- tetragonal V<sub>2</sub>ZnO<sub>4</sub>, Bi-for-vanadium substitution, 1 in 8: PBEsol density of electronic states g(E) within roughly 0.4 eV on either side of the Fermi level 0.546 states/eV per atom, spin polarization around the Fermi energy -8.76 %, net spin magnetization integrated over the cell 0.718 Bohr magnetons, maximum spin magnetic moment on a single atom 1.533 Bohr magnetons
- V<sub>2</sub>Ta<sub>3</sub>CN<sub>4</sub> (No. 187), neutral antisite C on the N sublattice (next to 6 Ta), 40-atom cell: rev-vdW-DF2 density of electronic states g(E) within roughly 0.4 eV on either side of the Fermi level 0.451 states/eV per atom
- HgCd<sub>4</sub>SeTe<sub>4</sub> (No. 1): LDA V/N 31.4 Å3/atom
- Sn<sub>2</sub>GeSi<sub>11</sub> (No. 8), neutral Si vacancy (site 11 of 11), 42-atom cell, from the pure elements: MACE-MPA-0 (machine-learned potential) E<sub>f</sub> 2.50 eV
- Pb2Bi2S3Po2 (P-3m1), neutral H interstitial, 36-atom cell: HSE06 (remark: doubtful: the cell's symmetry or starting geometry may have kept it from a lower structure) calculated maximum gap around the Fermi energy 0.460 eV, calculated highest occupied to lowest unoccupied eigenvalue gap 0.460 eV, net spin magnetization integrated over the cell 1 Bohr magnetons, maximum spin magnetic moment on a single atom 0.598 Bohr magnetons
- (001)-oriented Zr<sub>5</sub>Te<sub>4</sub> surface (No. 87), 5.7 Å film: r2SCAN+SOC density of electronic states g(E) within roughly 0.2 eV on either side of the Fermi level 0.854 states/eV per atom
- (100)-oriented NiPtW surface (No. 107), 5.4 Å film: r2SCAN vacuum work function 4.76 eV
- HgCd<sub>2</sub>S<sub>3</sub> (No. 44): HSE06 (remark: doubtful: the k-mesh, or the interpolation on it, may be too coarse) reflectance (589 nm) 19.69 %, index of refraction n for 589 nm light 2.555
- Ni<sub>2</sub>Li<sub>3</sub>NaK<sub>2</sub>O<sub>4</sub> (No. 21): HSE06 net spin moment 0.17 μB/atom
- ZrY<sub>2</sub>O<sub>5</sub> (No. 15), neutral Zr vacancy, 32-atom cell: r2SCAN+D3(BJ)-ATM (remark: doubtful: the cell, or its vacuum, may be too small for this result) net spin magnetization integrated over the cell 2 Bohr magnetons, maximum spin magnetic moment on a single atom 0.714 Bohr magnetons
- Rh3IrGe4 (Pm), neutral Ir interstitial, 32-atom cell: r2SCAN density of electronic states g(E) within roughly 0.4 eV on either side of the Fermi level 0.368 states/eV per atom
- (11-20)-oriented GaTa<sub>4</sub>GeC<sub>2</sub> surface (No. 187), 6.3 Å film: PBEsol surface energy 2.74 J/m2
- AgCrTe2 (R-3m): r2SCAN V/N 28.8 Å3/atom
- (100)-oriented SnMgSr surface (No. 62), 12.1 Å film: LDA (remark: doubtful) vacuum work function 4.32 eV
- (10-11)-oriented hexagonal ZrO surface (No. 189), 7.8 Å film: HSE06 density of electronic states g(E) within roughly 0.2 eV on either side of the Fermi level 0.199 states/eV per atom
- Al<sub>2</sub>B<sub>4</sub>SbAs<sub>5</sub> (No. 8): r2SCAN density of electronic states g(E) within roughly 0.4 eV on either side of the Fermi level 0.117 states/eV per atom
- scheelite-type TcCsO<sub>4</sub> (No. 88): PBEsol V/N 20.8 Å3/atom
- Hf2ZrTaSe8 (Pm), sheet, 2 layers: vdW-DF2 calculated bandgap 0.00 eV
- HfSTe (P3m1), sheet, 3 layers: r2SCAN EA 4.66 eV
- (100)-oriented MoCuO<sub>4</sub>-III surface (No. 2), 4.6 Å film: r2SCAN (remark: not the ground state; doubtful) maximum spin magnetic moment on a single atom 0.353 Bohr magnetons
- Ga<sub>3</sub>Zr<sub>10</sub>Sb<sub>3</sub> (No. 189), neutral Ga vacancy, 32-atom cell, from the pure elements: BLYP (remark: doubtful: it includes the strain energy of another functional's geometry) E<sub>f</sub> 2.77 eV
- chalcopyrite InCuS<sub>2</sub>, Sr-for-In substitution, 1 in 8: r2SCAN+D4+SOC (remark: doubtful: it includes the strain energy of another functional's geometry) energy of substitution -1.54 eV
- PdMoHf<sub>2</sub> (No. 225): r2SCAN density of electronic states g(E) within roughly 0.4 eV on either side of the Fermi level 0.460 states/eV per atom
- BiSnBa<sub>2</sub>O<sub>6</sub> (No. 225): MACE-MPA-0 (machine-learned potential) formation energy from the elements -2.13 eV atom⁻¹
- (001)-oriented GaRu<sub>2</sub>V<sub>2</sub> surface (No. 63), 8.3 Å film: HSE06 density of electronic states g(E) within roughly 0.2 eV on either side of the Fermi level 0.473 states/eV per atom
- SnTaSe<sub>4</sub> (No. 12): r2SCAN density of electronic states g(E) within roughly 0.2 eV on either side of the Fermi level 0.384 states/eV per atom
- KCN (Pmmn), (001) surface, 10.5 Å film: LDA ionization potential (IP) 6.31 eV
- (001)-oriented Sn<sub>4</sub>Ir<sub>4</sub>In<sub>2</sub>Ca surface (No. 121), 4.8 Å film: optB88-vdW density of electronic states g(E) within roughly 0.2 eV on either side of the Fermi level 0.995 states/eV per atom
- (100)-oriented Ga<sub>5</sub>NAs<sub>4</sub> surface (No. 44), 7.7 Å film: HISS calculated minimum direct band gap 2.355 eV
- V<sub>3</sub>HfO<sub>8</sub> (No. 47), Bi-for-vanadium substitution (site 1 of 3), 1 in 9: optPBE-vdW density of electronic states g(E) within roughly 0.4 eV on either side of the Fermi level 0.443 states/eV per atom, spin polarization around the Fermi energy 94.12 %, net spin magnetization integrated over the cell 7 Bohr magnetons, maximum spin magnetic moment on a single atom 1.180 Bohr magnetons
- BiPd<sub>6</sub>Ca (No. 123), Ti-for-Ca substitution, 1 in 4: r2SCAN lattice parameter along the a axis 4.071 Å, lattice constant c 8.120 Å, mean dopant-site bond length (CN = 12) 2.782 Å, relative change in volume per atom -1.818 %
- Ru<sub>5</sub>Nb<sub>2</sub>Ta (No. 55), Zr-for-Ta substitution, 1 in 4: r2SCAN density of electronic states g(E) within roughly 0.4 eV on either side of the Fermi level 0.535 states/eV per atom